Simulation summary

r2SCAN+rVV10 run on an adatom of Fe on free-standing monolayer 2H-MoS2 (remark: such values missed their lab check) finished: (2+/+) double donor level above the valence band = -0.79 eV, (2+/+) double donor level below the conduction band = 2.55 eV, charge-state transition energy E(+2/+1) on the absolute vacuum scale = -6.95 eV, (+/0) donor level above the valence band = 0.94 eV, donor ionization energy (+/0) = 0.83 eV, charge-state transition energy E(+1/0) on the absolute vacuum scale = -5.22 eV
r2SCAN run on oxygen interstitial in low-density a-InGaZnO4 with a density of 5.24 g cm⁻³, site with a peroxo group for q = 0, binding Ga (1.86 Å) and In (2.18 Å) through one O, Zn (2.02 Å) and In (2.18 Å) through the other (remark: a learned potential made the glass; not checked against measurements, and a related check on crystals missed; one site in one model) finished: (0/2-) transition level above the valence band = 0.61 eV
DD-RSH-CAM run on cubic BAs (space group F-43m), interstitial F (remark: a lower state may be missing; this method missed its lab check) finished: (+/0) donor level above the valence band = 0.75 eV, donor ionization energy (+/0) = 1.04 eV, acceptor ionization energy (0/-) = 1.07 eV, (0/-) acceptor level below the conduction band = 0.73 eV
HSE06 run on beta-Ga2O3 (space group C2/m), B on Ga's site, on the 4i site with 4 O neighbours at a mean 1.85 Å (remark: the carriers may be the host's own; a charge may not be stable; the host's gap may be too narrow) finished: (2+/+) double donor level above the valence band = 0.46 eV, (2+/+) double donor level below the conduction band = 3.76 eV
DD-RSH-CAM run on ordered Hf0.5Zr0.5O2 (space group Cmmm, No. 65), Ga atom occupying a Hf lattice site (GaHf) (remark: this method missed its lab check) finished: acceptor ionization energy (0/-) = 1.58 eV, (0/-) acceptor level below the conduction band = 4.87 eV
r2SCAN with HSE06 band edges run on FeSi-type RuSi (space group P213), interstitial W (remark: an unsure finite-size correction; a lower state may be missing; spin-orbit coupling matters here, and is left out; less sure for a partly filled d or f shell; a level near a band edge may be too shallow; a charge may not be stable; this method missed its lab check) finished: (4+/2+) transition level above the valence band = 0.03 eV, (4+/2+) transition level below the conduction band = 0.71 eV
DD-RSH-CAM run on cubic yttrium(III) oxide (space group Ia-3, No. 206), Ru interstitial defect (Ru_{i}) (remark: a lower state may be missing; less sure for a partly filled d or f shell; an unsure finite-size correction; a charge may not be stable; the carriers may be the host's own; the host's gap may be too wide; this method missed its lab check) finished: (6+/5+) transition level above the valence band = 0.75 eV, (6+/5+) transition level below the conduction band = 6.33 eV
HSE06 run on sinoite (disilicon dinitride oxide), C atom occupying a Si lattice site (CSi) (remark: the host's gap may be too narrow) finished: (0/2-) transition level above the valence band = 5.21 eV, (0/2-) transition level below the conduction band = 1.39 eV
G₀W₀@r2SCAN + r2SCAN+rVV10 relaxation energies run on 2H-tungsten diselenide (space group P63/mmc, No. 194), Ga atom occupying a W lattice site (GaW) (remark: a charge may not be stable; a doubtful quasiparticle; not converged with the cell's size; not checked against measurements) finished: (2-/3-) triple acceptor level above the valence band = 1.68 eV
HSE06 run on In-site Sb in free-standing InSe single layer (remark: such values missed their lab check) finished: acceptor ionization energy (0/-) = 2.34 eV, (0/-) acceptor level below the conduction band = -0.07 eV, charge-state transition energy E(0/-1) on the absolute vacuum scale = -4.10 eV, (-/2-) double acceptor level above the valence band = 2.86 eV, (-/2-) double acceptor level below the conduction band = -0.59 eV, charge-state transition energy E(-1/-2) on the absolute vacuum scale = -3.58 eV
rev-vdW-DF2 run on Sb on Mo's site in free-standing monolayer 2H-MoSe2 (remark: such values missed their lab check) finished: (+/0) donor level above the valence band = -0.02 eV, donor ionization energy (+/0) = 1.52 eV, charge-state transition energy E(+1/0) on the absolute vacuum scale = -5.56 eV, acceptor ionization energy (0/-) = 0.74 eV, (0/-) acceptor level below the conduction band = 0.76 eV, charge-state transition energy E(0/-1) on the absolute vacuum scale = -4.80 eV
HSE06 run on Co replacing one Pd atom in isolated 1L pentagonal PdSe2 (remark: such values missed their lab check) finished: (+/0) donor level above the valence band = -0.04 eV, donor ionization energy (+/0) = 2.25 eV, charge-state transition energy E(+1/0) on the absolute vacuum scale = -6.01 eV, acceptor ionization energy (0/-) = 2.23 eV, (0/-) acceptor level below the conduction band = -0.01 eV, charge-state transition energy E(0/-1) on the absolute vacuum scale = -3.75 eV
HSE06 run on free-standing 1T-ZrS2 monolayer with F at the S site (remark: a shallow level, mostly set by the cell's size; depends on the cell's size; such values missed their lab check) finished: (+/0) donor level above the valence band = 1.84 eV, donor ionization energy (+/0) = 0.21 eV, charge-state transition energy E(+1/0) on the absolute vacuum scale = -5.27 eV
r2SCAN with HSE06 band edges run on α-quartz SiO2 (space group P3221), interstitial N (remark: a lower state may be missing; the host's gap may be too narrow) finished: (2+/+) double donor level above the valence band = 1.20 eV, (2+/+) double donor level below the conduction band = 6.59 eV, (+/0) donor level above the valence band = 2.23 eV, donor ionization energy (+/0) = 5.56 eV, acceptor ionization energy (0/-) = 4.73 eV, (0/-) acceptor level below the conduction band = 3.06 eV
HSE06 run on silicon-I, substitutional Bi dopant (BiSi), M_tot = 0 μ_B at q = +1, M_tot = 1 μ_B at q = 0 (remark: depends on the cell's size) finished: (+/0) donor level above the valence band = 1.11 eV, donor ionization energy (+/0) = 0.03 eV [observed: Si (Fd-3m): defect level below the conduction band = 70.47 meV (for Bi, donor), defect level below the conduction band = 0.069 eV (for Bi, donor, ground state)]
r2SCAN with HSE06 band edges run on tetragonal barium titanium oxide (space group P4mm, No. 99), As atom occupying an O lattice site (AsO), Wyckoff 1b site, 2-fold coordinated by Ti, mean neighbour distance 2.05 Å (remark: the perfect host is probably unstable at 0 K; a charge may not be stable; the host's gap is unsure; this method missed its lab check) finished: (+/0) donor level above the valence band = 2.33 eV, donor ionization energy (+/0) = 0.98 eV, acceptor ionization energy (0/-) = 2.36 eV, (0/-) acceptor level below the conduction band = 0.95 eV
DD-RSH-CAM run on wurtzite aluminum nitride, Re atom occupying an Al lattice site (ReAl) (remark: spin-orbit coupling matters here, and is left out; less sure for a partly filled d or f shell) finished: (+/0) donor level above the valence band = 3.81 eV, donor ionization energy (+/0) = 2.59 eV, acceptor ionization energy (0/-) = 4.64 eV, (0/-) acceptor level below the conduction band = 1.76 eV, (-/2-) double acceptor level above the valence band = 5.94 eV, (-/2-) double acceptor level below the conduction band = 0.45 eV
r2SCAN with HSE06 band edges + a polaron self-interaction correction run on alpha-aluminium oxide (space group R-3c, No. 167), Mg atom occupying an Al lattice site (MgAl) (remark: the host's gap may be too narrow; this method missed its lab check) finished: acceptor ionization energy (0/-) = 1.59 eV, (0/-) acceptor level below the conduction band = 6.52 eV [observed: Al2O3 (sapphire, R-3c): defect level above the valence band = 0.7 eV (single crystal, for Mg, 220 to 300 K, acceptor, thermal energy to free trapped hole, compensated crystals after UV excitation, thermal recombination kinetics)]
DD-RSH-CAM run on zinc-blende Ge0.5Si0.5, Gd atom occupying a Si lattice site (GdSi) (remark: not converged with the cell's size; a charge may not be stable; this method missed its lab check; 4f levels left out) finished: (+/0) donor level above the valence band = 0.31 eV, donor ionization energy (+/0) = 0.70 eV, acceptor ionization energy (0/-) = 0.39 eV, (0/-) acceptor level below the conduction band = 0.62 eV
HSE06 run on ferroelectric lithium tantalate (space group R3c, No. 161), B interstitial defect (B_{i}) (remark: a lower state may be missing; the host's gap is unsure; this method missed its lab check) finished: (3+/+) transition level above the valence band = 4.78 eV, (3+/+) transition level below the conduction band = 0.70 eV, (+/-) transition level above the valence band = 5.09 eV, (+/-) transition level below the conduction band = 0.40 eV
r2SCAN with HSE06 band edges run on wurtzite beryllia (space group P63mc, No. 186), Co atom occupying a Be lattice site (CoBe) (remark: less sure for a partly filled d or f shell; an unsure finite-size correction; the host's gap may be too narrow; this method missed its lab check) finished: (2-/3-) triple acceptor level above the valence band = 8.91 eV, (2-/3-) triple acceptor level below the conduction band = 0.66 eV
DD-r2SCAN run on 4H-silicon carbide, Si vacancy (VSi), k-type Si site, M = 3 μB (q = -1), M = 2 μB (q = -2), metastable structure at q = -1 finished: (-/2-) double acceptor level above the valence band = 2.56 eV, (-/2-) double acceptor level below the conduction band = 0.94 eV
DD-r2SCAN run on monoclinic hafnium dioxide, Ag interstitial defect (Ag_{i}), M_tot = 1 μ_B at q = +2, M_tot = 0 μ_B at q = +1 finished: (2+/+) double donor level above the valence band = 1.94 eV, (2+/+) double donor level below the conduction band = 4.64 eV
DD-r2SCAN run on rutile germanium oxide, oxygen divacancy (VO–VO), energetically preferred configuration in each charge state (remark: not checked against measurements) finished: (+/0) donor level above the valence band = 3.69 eV, ∂(ε(+1/0) − E_VBM)/∂P = -16 meV/GPa, pressure dependence of the (+1/0) level depth below EC, d(EC − ET)/dP = 68 meV/GPa
HISS run on beta-silicon nitride, nitrogen–silicon divacancy (VN–VSi), on N bonded to 3 Si at 1.73 Å on average, magnetization 1 μB per cell at charge 0 and 0 μB per cell at charge -1, not the lowest-energy form at charge -1 (remark: this method missed its lab check) finished: acceptor ionization energy (0/-) = 2.21 eV, (0/-) acceptor level below the conduction band = 4.42 eV
DD-RSH-CAM run on wurtzite zinc(II) oxide, As atom occupying a Zn lattice site (AsZn) (remark: the host's gap may be too wide) finished: (3+/+) transition level above the valence band = 2.99 eV, (3+/+) transition level below the conduction band = 0.95 eV
HSE06 run on germanium-I, substitutional Ca dopant (CaGe) (remark: an unsure finite-size correction; spin-orbit coupling matters here, and is left out; may be too deep; a charge may not be stable; not converged with the cell's size; a less sure level; this method missed its lab check) finished: acceptor ionization energy (0/-) = 0.10 eV, (0/-) acceptor level below the conduction band = 0.66 eV
HSE06 run on alpha-gallium(III) nitride, Pd atom occupying a Ga lattice site (PdGa) (remark: less sure for a partly filled d or f shell; a charge may not be stable; the host's gap may be too narrow) finished: (2+/+) double donor level above the valence band = 0.04 eV, (2+/+) double donor level below the conduction band = 3.18 eV, (-/2-) double acceptor level above the valence band = 2.96 eV, (-/2-) double acceptor level below the conduction band = 0.25 eV
HSE06 + a hydrogenic model with r2SCAN's band mass run on ordered InAs0.25P0.75 (space group P-43m, No. 215), Al interstitial defect (Al_{i}), ordered phase of the alloy (remark: a lower state may be missing; this method missed its lab check) finished: (+/0) donor level above the valence band = 1.15 eV, donor ionization energy (+/0) = 0.00 eV
DD-RSH-CAM run on magnesium aluminum oxide spinel (space group Fd-3m, No. 227), Be atom occupying an Al lattice site (BeAl) (remark: a lower state may be missing; the host's gap may be too wide; this method missed its lab check) finished: (+/0) donor level above the valence band = 2.65 eV, donor ionization energy (+/0) = 6.59 eV, acceptor ionization energy (0/-) = 3.12 eV, (0/-) acceptor level below the conduction band = 6.12 eV
r2SCAN with HSE06 band edges run on t-zirconium oxide, H atom occupying an O lattice site (HO) (remark: the host's gap may be too narrow; the carriers probably lie mostly on the host's atoms; this method missed its lab check) finished: (3+/+) transition level above the valence band = 3.18 eV, (3+/+) transition level below the conduction band = 2.53 eV, (+/-) transition level above the valence band = 5.07 eV, (+/-) transition level below the conduction band = 0.63 eV
HSE06 run on rhombohedral perovskite lanthanum aluminum oxide, aluminum–oxygen divacancy (VAl–VO), energetically preferred configuration in each charge state (remark: not checked against measurements) finished: (2-/3-) triple acceptor level above the valence band = 4.70 eV